| Formula | Symmetry | System | Functional | Remark | Result |
|---|---|---|---|---|---|
| gas-phase dissociative ionization e⁻ + PH2(OtBu) → PH(OtBu)⁺ + H + 2 e⁻ | - | - | PBE0-D3(BJ)//ωB97X-D3(BJ) | not checked against measurements | thermochemical threshold at 0 K 10.58 eV |
| amorphous SiO₂ surface with an OH density of 4.1 nm⁻² | - | tetrakis(ethylmethylamido)hafnium adsorbed on a full inhibitor layer of (dimethylamino)trimethylsilane (bound by SiMe3(NMe2) + H* → SiC3H9* + C2H7N; 2.8 per nm²), 1.45 nm² surface unit cell, gas-phase pressure of 10 Pa | transition-state theory on optB88-vdW//r2SCAN+rVV10 | not checked against measurements; one patch of a glass that a learned potential made; the slab has a lower form; with estimated vibrations | common logarithm of the fraction of sites occupied by the intact molecule at equilibrium at 250 °C, disregarding reactions -7.2 |
| bare α-Al2O3(0001) | - | ordered monolayer of the amine C4H11N (R-NH2 → RNH2*, R = butyl), 5.11 molecules per nm², 1 per cell | rev-vdW-DF2 | - | number of gauche defects in the tails 0 per cell; ⟨N_bonds⟩ (molecule–surface) 1 per molecule; distance from the adsorbed molecule's N to the surface Al it is bonded to 2.03 Å |
| two H sitting in one O vacancy of amorphous In-Ga oxide having In:Ga = 1:5 | - | avg. over sites | HSE06 hybrid DFT | a learned potential made the glass; not checked against measurements | reaction energy per H for filling the vacancy from H₂ gas (negative = favorable), charge state 0 when empty and 0 when filled, Fermi level at the CBM 0.06 eV; reaction energy per H for filling the vacancy from H₂ gas (negative = favorable), charge state +2 when empty and 0 when filled, Fermi level at the CBM -0.28 eV |
| slab model of the monoclinic ZrO₂ (111) surface (P21/c, free-standing, 5 cation layers) | - | 2 substitutional (NH)_O per 49 Å² of each surface | r2SCAN+rVV10 | not checked against measurements | surface stress along the 7.33 Å cell edge (tensile positive) 3.78 N/m; surface stress ⊥ 7.33 Å cell edge (+ tensile, − compressive) 1.63 N/m; absolute shear surface stress along the 7.33 Å lattice vector 1.38 N/m |
| hydroxylated monoclinic HfO2(-111), with 2.3 terminal OH and 2.3 bridging OH per nm² | - | band of the antisymmetric Hf-O stretch of O bonded to two Hf (mixed with the skeletal bend at Hf bonded to seven O; one mode per cell) at the reacting site before the step (O)2HfCl2* + H2O → (O)2HfCl(OH)* + HCl (earlier: HfCl4 binds at O-H and loses Cl as HCl, then the grafted group loses Cl as HCl to another O-H), 1.3 nm² cell | r2SCAN+rVV10 | such values missed their lab check in r2SCAN+rVV10 | ν̃_harm 768 cm⁻¹; harmonic frequency of the deuterated isotopologue (D replacing H) 768 cm⁻¹ |
| Ca and Si co-doped wurtzite AlN (8.33% and 8.33% of cation sites, respectively) | - | (0001) thin film, in-plane biaxial strain 0%, one Al₄₀Ca₄Si₄N₄₈ quasirandom supercell, homogeneous ferroelectric switching along the path through the planar h-BN-like configuration | r2SCAN meta-GGA | the same calculation in r2SCAN+rVV10 missed its lab check; real films switch at far lower fields | intrinsic E_c from the steepest slope of the path (forward) 41.1 MV/cm; backward-switching intrinsic E_c, from the steepest gradient of the energy–polarization path 41.7 MV/cm |
| clean TiN(100) | - | reaction [C2H5O]* + Hf(NMe2)4 → NMe2* + [C2H5O]Hf(NMe2)3 (Hf(NMe2)4 = tetrakis(dimethylamido)hafnium) at a full inhibitor layer of ethanol (bound by EtOH → C2H5O* + ½ H2; 6.7 per nm²), less one molecule per cell,, 1.78 nm² surface unit cell, gas-phase pressure of 10 Pa | transition-state theory on r2SCAN+rVV10 | not checked against measurements; with estimated vibrations | Arrhenius activation energy of the reaction from the adsorbed state at 250 °C 2.17 eV; log10 of the prefactor of the reaction from the adsorbed state in s⁻¹ at 250 °C 7.8; log10 of the surface reaction rate constant relative to the adsorbed state, k in s⁻¹, T = 250 °C -13.1; log10 of the reaction probability per surface collision at 250 °C -26.3 |
| bare Si(100), with buckled dimers (p(2×2)) | - | C atom (in C6H15O3Si; bonded to H, O and C, and to Si of the surface) of reacted Si(OEt)4 (split into C6H15O3Si (on Si) and C2H5O (on Si)), coverage 0.85 per nm² | r2SCAN ΔSCF on r2SCAN+rVV10 geometries | not checked against measurements; other products may be lower | core-level C 1s binding-energy shift (relative to C bonded to 2 H, O and C in gaseous Si(OEt)4) -0.78 eV; initial-state part of the C 1s shift (relative to C bonded to 2 H, O and C in gaseous Si(OEt)4) 1.64 eV; final-state (screening) part of the C 1s shift (relative to C bonded to 2 H, O and C in gaseous Si(OEt)4) -2.42 eV |
| reaction TiHCpCl2* + H* → TiCpCl2* + H2* on Al-terminated Al3Ti(110) | - | - | r2SCAN+rVV10//rev-vdW-DF2 | this method puts whole depositions too far uphill; may include the slab's own magnetism | reaction energy relative to isolated adsorbed species, without coadsorbate interactions 0.41 eV |
| Zn substituting for one Si atom at a depth of 4.5 Å in Si-terminated IrSi(011) | - | axis convention b < a < c | r2SCAN+rVV10 on rescaled rev-vdW-DF2 geometries | the same calculation in rev-vdW-DF2 missed its lab check on pure metals | reaction energy ΔE for host + Zn(s) → Zn-substituted host + Si(s) 1.76 eV |
| gas-phase dissociative ionization e⁻ + GeMe2(OH)2 → GeMe2(OH) + OH⁺ + 2 e⁻ | - | - | CCSD(T)//ωB97X-D3(BJ) | not checked against measurements | thermochemical threshold at 0 K 17.63 eV |
| a-GaZnO (Ga:Zn = 1:5) | - | O atom (bonded to 1 Ga and 2 Zn; 3.40 Å from the defect) at interstitial H (charge +1; as a hydroxyl; nearest metals Zn at 2.4 Å, Zn at 2.6 Å, Zn at 2.6 Å, Zn at 2.6 Å and Zn at 2.7 Å) | r2SCAN meta-GGA | such values missed their lab check; a learned potential made the glass | ¹⁷O quadrupolar coupling constant C_Q -4.76 MHz; asymmetry η_Q of the quadrupole coupling tensor 0.88 |
| monoclinic IGZO | P2/m, No. 10 | nearest-neighbor Hf_In–Hf_In pair, Ga and Zn ordered in rows, charge +2, on the In site with 6 O at 2.17 to 2.23 Å, atom: O with 2 Ga at 1.86 to 2.05 Å and 2 Zn at 2.04 Å, 5.0 Å from the defect | r2SCAN meta-GGA | - | O Bader charge q (ground state) -1.30 e; defect-induced change in the Bader charge on oxygen 0.00 e |
| gas-phase electron-impact dissociative ionization e + HSO₂ → SO₂⁺ + H + 2e | - | - | PBE0-D3(BJ)//ωB97X-D3(BJ) | not checked against measurements | thermochemical threshold at 0 K 13.15 eV |
| the gas-phase dissociation MgCl → Mg + Cl | - | - | B2GP-PLYP-D3(BJ)//ωB97X-D3(BJ) | not checked against measurements | 0 K bond dissociation energy 3.24 eV |